rock salt InP [Fm-3m, no. 225], +0.8% uniaxial strain parallel to [110] by DFT-LDA => density of states within about 0.2 eV of the Fermi level 0.541 states/eV per atom, mean Fermi velocity 7.611 10⁵ m/s, energy relative to the unstrained cell 0.398 meV/atom, uniaxial stress, positive in tension 0.714 GPa